First-principles data

reduced-density amorphous InGaZnO₄ (ρ = 5.53 g cm⁻³), Ga atom (bonded to 5 O; 3.84 Å from the defect) at interstitial H (charge -1; as a hydroxyl; nearest metals Zn at 2.4 Å, Zn at 2.4 Å, Ga at 2.5 Å, In at 2.9 Å and Ga at 2.9 Å) | DFT-r2SCAN (remark: not checked against measurements; a learned potential made the glass; metals trap two of the electrons, and in HSE06 such forms are almost never as stable as charge +1; includes a lasting rearrangement of the glass; without the cell's charged background, about 0.2 eV higher per unit of positive charge; with the core hole its sign may differ) | Ga 1s binding energy shift in the initial-state approximation, relative to the Ga mean in the pristine film: 0.03 eV | Ga 1s binding energy shift in the initial-state approximation, relative to the same atom without the defect: 0.01 eV
F-terminated α-quartz SiO₂(0001) (9.7 F/nm²), etch step (*O)2SiF2 + CH3F(g) → (*O)SiF3 + *OCH3 (CH3F breaking the Si-O back bond), 1.44 nm² surface cell | r2SCAN+rVV10 (remark: charges from the smooth valence density) | sum of the Bader charges of the atoms from the gas phase at the TS: -0.10 e | total Bader charge of the gas-derived atoms in the adsorbed product state: -0.22 e